Calculated properties

At the PBEsol on HSE06 geometries level, the N–F complex (N_O–F_O) in A-type La2O3 (charge -1, spin 1/2, on the O site with 6 La at a mean 2.73 Å and the O site with 4 La at a mean 2.39 Å, about Cs symmetry, nucleus: La with 6 O at 2.37 to 2.97 Å and 1 N at 2.40 Å, 3.82 Å from the atom with the most spin) (remark: this charge is never the stable one; the defect's images may have set the spin's place) shows a net spin on the atom (in its Voronoi cell) of 0.084 electrons.
At the HSE06 level, Zn on Ga's site next to a vacancy of P in zinc-blende GaP (space group F-43m) (charge +1, spin 1/2, about C3v symmetry, nucleus: Ga with 4 P at 2.36 to 2.39 Å, 3.7 Å from the atom with the most spin, mean of 3 alike) (remark: this charge is never the stable one) shows a net spin on the atom (in its Voronoi cell) of 0.008 electrons, a net s spin on the atom (in its PAW sphere) of 0.002 electrons, a net p spin on the atom (in its PAW sphere) of 0.004 electrons and a net d spin on the atom (in its PAW sphere) of 0.002 electrons.
According to PBEsol on HSE06 geometries, O on As's site next to Si on As's site in zinc-blende GaAs (space group F-43m) (charge -1, spin 1/2, about C1 symmetry, nucleus: Ga with 4 As at 2.45 to 2.46 Å, 4.05 Å from the atom with the most spin, the higher in isotropic coupling's size of 2 such) (remark: this charge is never the stable one) has a net spin on the atom (in its Voronoi cell) of 0.025 electrons.
At the HSE06 level, a substitutional S impurity in Si-I (charge +1, spin 1/2, about Td symmetry, nucleus: Si with 4 Si at 2.36 to 2.37 Å, 5.87 Å from the atom with the most spin, mean of 12 alike) shows a net spin on the atom (in its Voronoi cell) of 0.006 electrons, a net s spin on the atom (in its PAW sphere) of 0.001 electrons and a net p spin on the atom (in its PAW sphere) of 0.001 electrons.
At the PBEsol on HSE06 geometries level, the Y–Ti complex (Y_Al–Ti_Al) in wurtzite AlN (charge -1, spin 1, about Cs symmetry, nucleus: Y with 5 N at 2.12 to 2.80 Å, part of the defect, 3.11 Å from the atom with the most spin) shows a net spin on the atom (in its Voronoi cell) of 0.094 electrons.
According to PBEsol on HSE06 geometries, the Si–N complex (Si_Y–N_O) in C-type Y2O3 (charge +3, spin 1/2, on the Y site with 6 O at a mean 2.28 Å, about C1 symmetry, nucleus: Si with 3 O at 1.64 to 1.66 Å and 1 N at 1.81 Å, part of the defect, 1.81 Å from the atom with the most spin) has a net spin on the atom (in its Voronoi cell) of 0.004 electrons.
At the PBEsol on HSE06 geometries level, the W–S complex (W_Hf–S_O) in baddeleyite-type HfO2 (charge +1, spin 1/2, on the O site with 4 Hf at a mean 2.20 Å, about C1 symmetry, nucleus: Hf with 7 O at 2.03 to 2.24 Å, 3.23 Å from the atom with the most spin) shows a net spin on the atom (in its Voronoi cell) of 0.001 electrons.
At the PBEsol on HSE06 geometries level, Mn in an interstitial position in Ge-I (at the measured lattice, charge +2, spin 5/2, about Td symmetry, nucleus: Ge with 4 Ge at 2.45 to 2.52 Å and 1 Mn at 2.58 Å, 2.58 Å from the atom with the most spin, mean of 4 alike) shows a net spin on the atom (in its Voronoi cell) of 0.059 electrons.
According to DD-PBE0 on HSE06 geometries, the vacancy–vacancy complex (V_O–V_O) in ZrSiO4 (space group I4_1/amd) (charge -3, spin 1/2, about C1 symmetry, nucleus: Zr with 6 O at 2.20 to 2.68 Å and 1 Zr at 3.09 Å, with the most spin) has a net spin on the atom (in its Voronoi cell) of 0.566 electrons.
At the PBEsol on HSE06 geometries level, the Zn–Nb complex (Zn_Sn–Nb_Sn) in rutile SnO2 (charge 0, spin 1/2, about Cs symmetry, nucleus: Nb with 6 O at 1.84 to 2.10 Å, part of the defect, 4.91 Å from the atom with the most spin) shows a net spin on the atom (in its Voronoi cell) of -0.001 electrons.
According to PBEsol on HSE06 geometries, the O–N complex (O_N–N_O) in sinoite (Si2N2O) (charge -1, spin 1/2, about C1 symmetry, nucleus: Si with 1 O at 1.61 Å and 2 N at 1.75 Å, with the most spin) (remark: this charge is never the stable one) has a net spin on the atom (in its Voronoi cell) of 0.591 electrons.
At the DD-PBE0 on HSE06 geometries level, the Y–W complex (Y_Hf–W_Hf) in ZrHfO4 (space group Pc) (polar orthorhombic phase, Hf and Zr in alternate (001) planes, charge 0, spin 1/2, about C1 symmetry, nucleus: Zr with 7 O at 2.02 to 2.27 Å, 3.41 Å from the atom with the most spin) shows a net spin on the atom (in its Voronoi cell) of 0.008 electrons.
According to PBEsol on HSE06 geometries, antisite In on the P sublattice in ZB InP (charge +3, spin 1/2, about Cs symmetry, nucleus: P with 4 In at 2.49 to 2.57 Å, 4.51 Å from the atom with the most spin, mean of 2 alike) (remark: this charge is never the stable one) has a net spin on the atom (in its Voronoi cell) of 0.049 electrons.
According to PBEsol on HSE06 geometries, C on Si's site next to vanadium (V, which isn't a vacancy) on Si's site in 4H-SiC (space group P63mc) (4H polytype, charge -1, spin 1, on the quasi-cubic site of Si and the quasi-cubic site of Si, about C1 symmetry, nucleus: Si with 4 C at 1.88 to 1.92 Å, 3.03 Å from the atom with the most spin) has a net spin on the atom (in its Voronoi cell) of 0.015 electrons.
At the r2SCAN on HSE06 geometries level, the C–Ge complex (C_i–Ge_C) in diamond (C) (charge -1, spin 1/2, about Cs symmetry, nucleus: C with 3 C at 1.33 to 1.44 Å and 1 Ge at 2.08 Å, part of the defect, 1.33 Å from the atom with the most spin) shows a net spin on the atom (in its Voronoi cell) of -0.004 electrons.
According to r2SCAN on HSE06 geometries, Co replacing Hf in hafnon (HfSiO4) (charge 0, spin 5/2, about Cs symmetry, nucleus: Hf with 8 O at 2.08 to 2.28 Å, 3.84 Å from the atom with the most spin) has a net spin on the atom (in its Voronoi cell) of -0.008 electrons.
At the HSE06 level, Ni on Ti's site in tetragonal SrTiO3 (space group I4/mcm) (charge -1, spin 1/2, about C1 symmetry, nucleus: Ti with 6 O at 1.89 to 2.04 Å, 3.89 Å from the atom with the most spin) (remark: some of the distortion may be the host's own) shows a net spin on the atom (in its Voronoi cell) of 0.002 electrons, a net p spin on the atom (in its PAW sphere) of -0.001 electrons and a net d spin on the atom (in its PAW sphere) of 0.003 electrons.
At the HSE06 level, the vacancy–Ta complex (V_O–Ta_Zr) in m-ZrO2 (charge 0, spin 1/2, on the O site with 4 Zr at a mean 2.21 Å, about C1 symmetry, nucleus: Zr with 7 O at 2.05 to 2.27 Å, 3.42 Å from the atom with the most spin) shows a net spin on the atom (in its Voronoi cell) of 0.008 electrons, a net s spin on the atom (in its PAW sphere) of 0.002 electrons and a net d spin on the atom (in its PAW sphere) of 0.006 electrons.
According to DD-PBE0 on HSE06 geometries, Hf on Si's site next to interstitial Li in α-quartz SiO2 (space group P3221) (charge 0, spin 1/2, about C2 symmetry, nucleus: Si with 4 O at 1.60 to 1.63 Å, 3.17 Å from the atom with the most spin, mean of 2 alike) (remark: this charge is never the stable one) has a net spin on the atom (in its Voronoi cell) of 0.004 electrons.